DFT results

| compound | symmetry | system | method | result | measured |
|---|---|---|---|---|---|
| wurtzite AlN | - | -2% uniaxial strain along [0001] | PBEsol on HSE06 bands with spin–orbit coupling | electron mobility averaged over all directions at 300 K 676.1 cm²/Vs; electron mobility parallel to the applied stress at 300 K 388.8 cm²/Vs; average electron mobility perpendicular to the stress at 300 K 819.8 cm²/Vs; isotropically averaged hole mobility (T = 300 K) 78.41 cm²/Vs; hole mobility parallel to the applied stress at 300 K 158.6 cm²/Vs; mean hole mobility transverse to the applied stress at 300 K 38.33 cm²/Vs | unstrained AlN (P63mc): electron mobility 426 cm²/(V s); unstrained AlN (wurtzite, P63mc): hole mobility 14 cm²/(V s) (highest value) |
| Ga$_{2}$AlPSb$_{2}$ | P3m1, trigonal | -0.75% uniaxial strain along [1-100] | DFT-r2SCAN | atomic volume 26 Å3/atom | - |